According to DD-r2SCAN, N on B's site in h-BN in P63/mmc (net spin 0 μB at charge 0 and 1 μB at charge -1) (remark: a lower electronic state was found; the same atoms are lower as another defect; from an extrapolated curve; such values missed their lab check) has an E_rel (q = -1, from the q = 0 geometry) of 2.76 eV.

According to r2SCAN meta-GGA, a pair made of substitutional P and substitutional Bi (P_Ge–Bi_Ge) in diamond-cubic Ge in Fd-3m (spin-polarized, total moment 1 μB at charge state +1 and 0 μB at charge state 0) (remark: one charge is never the lowest (negative U); it has rearranged away from the named sites; from an extrapolated curve; such values missed their lab check) has an E_rel (q = +1, from the q = 0 geometry) of 0.56 eV and an E_rel (q = 0, from the q = +1 geometry) of 0.32 eV.

At the r2SCAN meta-GGA level, Ti on Hf's site next to interstitial H in monoclinic HfO2 in P21/c (net spin 0 μB at charge +1 and 1 μB at charge 0, in a metastable form at charge +1) (remark: such values missed their lab check) shows an E_rel (q = +1, from the q = 0 geometry) of 0.92 eV, a Huang–Rhys factor on the q = +1 potential energy surface, starting from the q = 0 structure of 17, an effective vibrational quantum ħΩ at charge +1 along the generalized coordinate Q between charge states +1 and 0 of 46 meV, an E_rel (q = 0, from the q = +1 geometry) of 0.92 eV, a Huang–Rhys factor on the q = 0 potential energy surface, starting from the q = +1 structure of 18 and an effective vibrational quantum ħΩ at charge 0 along the generalized coordinate Q between charge states +1 and 0 of 44 meV.

At the r2SCAN meta-GGA level, Fe on Ga's site next to a vacancy of Ga in wurtzite GaN in P63mc (net spin 3 μB at charge +1 and 2 μB at charge 0) (remark: the spin is unsure; may be a broken-symmetry spin state; such values missed their lab check) shows an E_rel (q = +1, from the q = 0 geometry) of 0.30 eV, a Huang–Rhys factor on the q = +1 potential energy surface, starting from the q = 0 structure of 6.8, an effective vibrational quantum ħΩ at charge +1 along the generalized coordinate Q between charge states +1 and 0 of 30 meV, an E_rel (q = 0, from the q = +1 geometry) of 0.30 eV, a Huang–Rhys factor on the q = 0 potential energy surface, starting from the q = +1 structure of 6.9 and an effective vibrational quantum ħΩ at charge 0 along the generalized coordinate Q between charge states +1 and 0 of 30 meV.

According to DD-r2SCAN, interstitial Fe in alpha-Al2O3 in R-3c (net spin 1 μB at charge -1 and 2 μB at charge -2) (remark: one charge is never the lowest (negative U); the spin is unsure; a lower electronic state was found; such values missed their lab check) has an E_rel (q = -1, from the q = -2 geometry) of 1.53 eV.

According to HSE06 hybrid DFT, a Sr-for-Ga substitution (Sr_Ga) in β-Ga2O3 in C2/m (Ga site type: 6 × O at mean 2.00 Å, spin polarization 1 μB at q = +2 and 2 μB at q = +1) (remark: the same atoms are lower as another defect; the spin is unsure; may be a broken-symmetry spin state; from an extrapolated curve; such values missed their lab check) has an E_rel (q = +2, from the q = +1 geometry) of 1.04 eV and a Huang–Rhys factor on the q = +2 potential energy surface, starting from the q = +1 structure of 24.

At the DD-r2SCAN level, a pair made of a H interstitial defect and an O-for-As substitution (H_i–O_As) in zinc blende AsGa in F-43m (spin-polarized, total moment 0 μB at charge state +2 and 1 μB at charge state +1) (remark: one charge is never the lowest (negative U); such values missed their lab check) shows an E_rel (q = +2, from the q = +1 geometry) of 0.54 eV and an E_rel (q = +1, from the q = +2 geometry) of 0.56 eV.

At the HSE06 hybrid DFT level, a pair made of a N vacancy and a C-for-Si substitution (V_N–C_Si) in β-N4Si3 in P63/m (N site type: 3 × Si at mean 1.73 Å, spin polarization 1 μB at q = +2 and 0 μB at q = +1) (remark: one charge is never the lowest (negative U); from an extrapolated curve; such values missed their lab check) shows an E_rel (q = +2, from the q = +1 geometry) of 1.35 eV and a Huang–Rhys factor on the q = +2 potential energy surface, starting from the q = +1 structure of 35.

At the HSE06 hybrid DFT level, Cl on C's site in C in Fd-3m (net spin 2 μB at charge +1 and 3 μB at charge 0) (remark: the spin is unsure; such values missed their lab check) shows an E_rel (q = +1, from the q = 0 geometry) of 0.74 eV, a Huang–Rhys factor on the q = +1 potential energy surface, starting from the q = 0 structure of 12, an effective vibrational quantum ħΩ at charge +1 along the generalized coordinate Q between charge states +1 and 0 of 63 meV, an E_rel (q = 0, from the q = +1 geometry) of 0.82 eV, a Huang–Rhys factor on the q = 0 potential energy surface, starting from the q = +1 structure of 13 and an effective vibrational quantum ħΩ at charge 0 along the generalized coordinate Q between charge states +1 and 0 of 65 meV.

According to HSE06 hybrid DFT, a P-for-S substitution (P_S) in zinc blende SZn in F-43m (spin-polarized, total moment 0 μB at charge state +3 and 1 μB at charge state +2) (remark: it has rearranged away from the named sites; one charge is never the lowest (negative U); such values missed their lab check) has an E_rel (q = +2, from the q = +3 geometry) of 2.26 eV.

At the DD-r2SCAN level, C on La's site in hexagonal La2O3 in P-3m1 (net spin 1 μB at charge +2 and 0 μB at charge +1) (remark: the same atoms are lower as another defect; from an extrapolated curve; such values missed their lab check) shows an E_rel (q = +2, from the q = +1 geometry) of 1.18 eV and a Huang–Rhys factor on the q = +2 potential energy surface, starting from the q = +1 structure of 44.

At the HISS level, a pair made of a N interstitial defect and a N-for-C substitution (N_i–N_C) in 4H-CSi (h configuration on the C sublattice, M(q = +1) = 1 μ_B, M(q = 0) = 0 μ_B, with the q = +1 state metastable) (remark: such values missed their lab check) shows an E_rel (q = +1, from the q = 0 geometry) of 0.58 eV, a Huang–Rhys factor on the q = +1 potential energy surface, starting from the q = 0 structure of 7.7, an effective vibrational quantum ħΩ at charge +1 along the generalized coordinate Q between charge states +1 and 0 of 71 meV, an E_rel (q = 0, from the q = +1 geometry) of 0.62 eV, a Huang–Rhys factor on the q = 0 potential energy surface, starting from the q = +1 structure of 7.7 and an effective vibrational quantum ħΩ at charge 0 along the generalized coordinate Q between charge states +1 and 0 of 76 meV.